{"compound": "Co2Ni2Cu3", "space_group": "R3m", "method": "r2SCAN+rVV10", "near-Fermi-level density of states (DOS, window half-width ≈ 0.4 eV) [states/eV per atom]": 0.740, "electron spin polarization in an energy window around EF [%]": -60.42, "maximum site-projected spin moment [μ_B]": 1.878}
{"compound": "YScRhPt", "space_group": "P4mm", "system": "(110) surface, 11.7 Å film", "method": "r2SCAN+SOC", "remark": "doubtful", "near-Fermi-level density of states (DOS, window half-width ≈ 0.2 eV) [states/eV per atom]": 0.485}